First-principles data

| formula | system | method | remark | log10(A / s⁻¹) for the reaction from the adsorbed state at 250 °C | log10(k/s⁻¹) from the adsorbed state at 250 °C |
|---|---|---|---|---|---|
| clean Ru(0001) surface | reaction [C6H17N2Si]* + Ta(NMe2)5 → NMe2* + [C6H17N2Si]Ta(NMe2)4* (Ta(NMe2)5 = pentakis(dimethylamido)tantalum) at a full inhibitor layer of bis(dimethylamino)dimethylsilane (bound by SiMe2(NMe2)2 → SiC6H17N2* + ½ H2; 1.9 per nm²), 1.57 nm² periodic slab, gas held at 10 Pa | transition-state theory on r2SCAN+rVV10 | not checked against measurements; from a constrained structure, not a true saddle; with estimated vibrations | 9.0 | -22.0 |
| β-Si3N4(0001) with 6.0 OH and 6.0 NH per nm² | reaction N-H* + Hf(NMe2)4 → N-Hf(NMe2)3* + HNMe2 (Hf(NMe2)4 = tetrakis(dimethylamido)hafnium), 1.50 nm² cell, gas at 10 Pa | transition-state theory on r2SCAN+rVV10 | this method missed its lab check on sticking probabilities; an upper limit; from a constrained structure, not a true saddle; the slab has a lower form; with estimated vibrations | 13.9 | 7.2 |
| amorphous SiO2 surface bearing 4.1 OH groups per nm² | reaction [C2H3O2]* + TiCl4 → Cl* + [C2H3O2]TiCl3 at a full inhibitor layer of acetic acid (bound by AcOH + OH* → C2H3O2* + H2O; 3.4 per nm²), less one molecule per cell,, 1.45 nm² periodic slab, gas held at 10 Pa | transition-state theory on r2SCAN+rVV10 | not checked against measurements; an unconfirmed saddle; one patch of a glass that a learned potential made; the slab has a lower form; with estimated vibrations | 13.1 | -1.2 |